Crystal; Symmetry; System; Theory; Remark; Result; observed
CrW3C2N2; P-6m2; -; revTPSS; -; volume 10 Å³ per atom; -
β-cristobalite-type GeO2; I-42d; -; PET-MAD-S 1.6 (machine-learned potential); -; "Voigt–Reuss–Hill shear modulus 20.20 GPa; E_VRH 48.97 GPa; elastic constant C11 64.98 GPa; elastic constant C12 -9.29 GPa; elastic constant C13 24.14 GPa; elastic constant C33 55.16 GPa"; "GeO2 (amorphous, vitreous): Young's modulus = 43.3 GPa (298 K); GeO2 (rutile structure, P42/mnm): shear modulus = 150.8 GPa (298 K, isotropic average)"
V3RhPt4; Amm2; at 8 GPa; GGA-PBEsol; -; volume 14 Å³ per atom; -
Nb6MgPd3; Amm2; -; GGA-PBEsol; -; ΘD (elastic) 330.8 K; -
PdHgF6; R-3; -; r²SCAN; doubtful; direction-averaged hole mass mh (harmonic mean) 3.055 m₀; -
Pd8Ag; I4/mmm; +1.2% biaxial strain in the (001) plane; GGA-PBEsol; -; theoretical electronic band gap 0.0 eV; -
PbMnCdF6; P312; on the lattice of PbMnZnF6; rSCAN; -; "direction-averaged hole mass mh (harmonic mean) 2.679 m₀; maximum local spin moment 4.581 μ_B"; -
Ga2Al4P3Sb3; P-4m2; P-4m2 order with 22% unlike pairs; PET-MAD-S 1.6 (machine-learned potential); without LO-TO splitting; highest-frequency Γ mode without LO–TO splitting 412 cm^-1; -